Calculated properties

crystal & symmetry & system & method & remark & energy of substitution [eV] \\
\hline
tantalum disilicide & No. 153 & Sc$_{\mathrm{Ta}}$ center, 1-in-9 replacement & SevenNet-l3i5 (machine-learned potential) & - & -0.09 \\
MgAg$_2$GaF$_7$ & No. 74 & Br$_{\mathrm{F}}$ center (next to 1 Ga), 1-in-28 replacement & r2SCAN+D4 & - & 2.10 \\
MgCu$_2$SiS$_4$ & No. 31 & Ag$_{\mathrm{Cu}}$ center, 1-in-8 replacement & r2SCAN & - & 0.42 \\
Sc$_2$CrC$_2$ & No. 12 & Nb$_{\mathrm{Sc}}$ center (4-fold site), 1-in-12 replacement & r2SCAN & - & 0.00 \\
CuGa5Te8 & C2 & Sb substituting for Te (site 1 of 4), 1 in 24 & PBEsol & doubtful & 0.62 \\
AcCN$_2$F & No. 11 & Sb$_{\mathrm{C}}$ center, 1-in-6 replacement & LDA & doubtful: it includes the strain energy of another functional's geometry & 4.72 \\
In$_5$Ga$_2$Sb$_7$ & No. 119 & Si$_{\mathrm{Sb}}$ center (site 3 of 4), 1-in-14 replacement & HSE06 & doubtful: the k-mesh, or the interpolation on it, may be too coarse & 1.42 \\
U$_2$Co$_2$In & No. 127 & Zr$_{\mathrm{U}}$ center, 1-in-12 replacement & LDA+SOC & doubtful: it includes the strain energy of another functional's geometry & -1.16 \\